Calculated properties

At the PBEsol+DMFT level, carbon substituting for nitrogen (C$_{N}$) in molybdenum mononitride [Pm$\bar{3}$m, No. 221] (1-in-12 replacement) shows a maximum long-time d-shell magnetic moment in the paramagnetic phase of 0.111 μB and a max. instantaneous d moment of 1.718 μB.
According to vdW-DF2, BaSrZn$_2$SiSn [P3m1, No. 156] has a calculated electronic band gap of 0.00 eV.
According to PET-OMat-S (machine-learned potential), Cd$_2$HgSeTe$_2$ [I$\bar{4}$m2, No. 119] has a volume of 34.3 A^3/atom.
At the HSE06 hybrid DFT level, a neutral titanium antisite on the nickel site (Ti$_{Ni}$) (site 2 of 3) in TiPt$_4$Ni$_3$Si$_8$ [Pm, No. 6] (calculated in a cell of 32 atoms) shows a near-Fermi-level density of states (DOS, window half-width ≈ 0.4 eV) of 0.293 states/eV per atom.